Computed values

HCHO* → CH2* + O* on the Si-terminated Mo3Si(110) surface; harmonic transition-state theory on r²SCAN+rVV10//rev-vdW-DF2 (remark: the same calculation in rev-vdW-DF2 missed its lab check on barriers); log10(kf/s⁻¹) at 200 °C: 5.9; log10(kf/s⁻¹) at 300 °C: 7.2; log10(kf/s⁻¹) at 400 °C: 8.1; log10 of the reverse rate constant in s⁻¹ at 300 °C, per site at unit coverages: -0.6; common logarithm of the reaction probability per molecule striking the surface from the gas at 300 °C: 0.0
(OH + H)/Si(100)-(2×1) (one pair per dimer, all OH on one side of the row), surface O atom (bonded to Si, and to Al of the adsorbate; level with the adsorbate-free surface's top heavy atom; one of 2 alike) beside the adsorbed product of the step O-H* + O-AlCl2* → (O)2AlCl* + HCl (earlier: AlCl3 monomer binds at O-H and loses Cl as HCl), coverage 0.85 per nm²; PBEsol ΔSCF on r²SCAN+rVV10 geometries (remark: its lab check passed, but had no case like this; the product may have lower forms); binding energy Eb of the oxygen 1s level with respect to the vacuum level of the surface without adsorbates (calibrated to one measured line): 535.72 eV
benzotriazole adsorbed on bare Cu2O(111), coverage 0.81 per nm², intact; rev-vdW-DF2//r²SCAN+rVV10; adsorption energy, defined as E(adsorbate/surface) − E(surface) − E(free adsorbate): -1.75 eV
melt-quenched amorphous InGaZnO4 (quench rate 3 K/ps), In atom (neighbours O at 2.07, 2.08, 2.15, 2.19 and 2.30 Å; nearest metal Ga at 3.04 Å; 4.04 Å from the defect) at an O vacancy (charge +1; the missing O was bonded to 1 In, 1 Ga and 1 Zn; nearest metals Ga at 1.9 Å, In at 2.1 Å, Zn at 2.2 Å, Ga at 3.6 Å and Ga at 3.7 Å); HSE06 on r²SCAN geometries (remark: not checked against measurements; a learned potential made the glass; this method's Ga and In couplings were 30 to 70% too small in two measured radicals; the isotropic part lacks core polarization; this form is never the stable one in HSE06); isotropic hyperfine interaction with the indium-115 nucleus: 49.7 MHz; ¹¹⁵In A-tensor principal value (smallest by absolute value): 49.2 MHz; intermediate-magnitude principal value of the ¹¹⁵In hyperfine tensor: 49.5 MHz; largest-magnitude eigenvalue of the In-115 hyperfine matrix: 50.4 MHz
dried amorphous SiO2, with strained, exposed Si and 1.4 free OH per nm², reaction O-H* + SiHCl3 → O-SiHCl2* + HCl, 1.45 nm² cell; r²SCAN+rVV10 (remark: one patch of a glass that a learned potential made; the slab has a lower form); dTS(H–Cl) of the bond formed in the reaction: 1.83 angstrom; dTS(Si–O) of the bond formed in the reaction: 1.78 angstrom; dTS(O–H) of the bond cleaved in the reaction: 1.04 angstrom; dTS(Si–Cl) of the bond cleaved in the reaction: 2.44 angstrom; lower limit of the transition-state imaginary frequency: 126 cm^-1
amorphous gallium zinc oxide with an atomic Ga:Zn ratio of 1:2, Zn atom (bonded to 4 O at 1.94 to 2.02 Å) (the 2nd highest in coupling of 3 such), defect-free, quenched sample 2; LAK on r²SCAN geometries (remark: such values missed their lab check; a learned potential made the glass); ⁶⁷Zn C_Q: -5.9 MHz
the aqueous half-reaction [Ru(C2H3O2)(H2O)5]²⁺ + e⁻ ⇌ [Ru(C2H3O2)(H2O)5]⁺, ligand, in any protonation state: acetate; LC-ωPBE-D3(BJ)/SMD//B3LYP-D4 with no outer waters and a literature proton hydration energy (remark: the same calculation in ωB97M-V/SMD missed its lab check; the method's mean absolute error on like measurements is 0.44 V); E° vs SHE: 0.31 V
CaNiGa2 (Cmcm), r2SCAN structure, axes a < c < b; DFT-r2SCAN; ⟨vF⟩: 6.55 ×10⁵ m/s